DFT-r2SCAN run on HfIr3Co3As4 in Amm2 (remark: doubtful: it includes the strain energy of another functional's geometry) finished: formation energy from the elements = -0.24 eV/atom
PET-MAD-S 1.6+D3(BJ) (machine-learned potential) run on InSbSeTe₂ in #6 finished: formation energy from the elements = -0.35 eV/atom
DFT-PBEsol run on antimony pentoxide in #63 finished: formation energy from the elements = -1.23 eV/atom; vs experiment: Sb2O5 (cubic): formation enthalpy -234.4 kcal/mol, or -1.452 eV/atom (298 K)
DFT-r2SCAN run on Ag4AlIn3Te8 in C2 finished: formation energy from the elements = -0.39 eV/atom
AM05 run on VMoH in Cm finished: formation energy from the elements = -0.16 eV/atom
rev-vdW-DF2 run on WTaTe4 in P-6m2 finished: formation energy from the elements = -0.17 eV/atom
LAK run on In₄SbAs₂P in #111 finished: formation energy from the elements = -0.39 eV/atom
DFT-PBE run on Ba2Pd7Hg3O14 in C2/m finished: formation energy from the elements = -0.84 eV/atom
DFT (LDA) run on VTaC₂ in #123 (remark: doubtful: it includes the strain energy of another functional's geometry) finished: formation energy from the elements = -0.60 eV/atom
revPBE run on zinc-blende InSb in F-43m (remark: doubtful: it includes the strain energy of another functional's geometry) finished: formation energy from the elements = -0.15 eV/atom; vs experiment: formation enthalpy -7.44 kcal/mol (298 K)
DFT-r2SCAN run on LaScTa₂O₈ in #8 (remark: doubtful: it includes the strain energy of another functional's geometry) finished: formation energy from the elements = -3.45 eV/atom
PBE+D3(BJ) run on Ga₃P₂N in #9 (remark: doubtful: it includes the strain energy of another functional's geometry) finished: formation energy from the elements = -0.35 eV/atom
DFT (LDA) run on TaZrS₄ in #10, nanosheet, 1-layer (remark: doubtful: it includes the strain energy of another functional's geometry) finished: formation energy from the elements = -1.37 eV/atom
DFT-r2SCAN run on In₂SiGeO₇ in #74 finished: formation energy from the elements = -2.12 eV/atom
PET-OMat-S+D3(BJ) (machine-learned potential) run on 10H-lead iodide finished: formation energy from the elements = -0.94 eV/atom; vs experiment: PbI2 (CdI2 type, P-3m1): formation enthalpy -41.85 kcal/mol, or -0.6049 eV/atom (298 K)
SevenNet-l3i5 (machine-learned potential) run on Al₁₀InGaN₁₂ in #12 finished: formation energy from the elements = -0.96 eV/atom